Computed values

1. Al3In4P5Sb2 in #8, neutral In vacancy (site 3 of 4), cell size N_atoms = 42: r2SCAN (remark: doubtful: the moment doesn't fit the electron count, so bands are partly filled on this k-mesh) net spin magnetic moment per cell 0.877 μ_B, maximum spin magnetic moment on a single atom 0.106 μ_B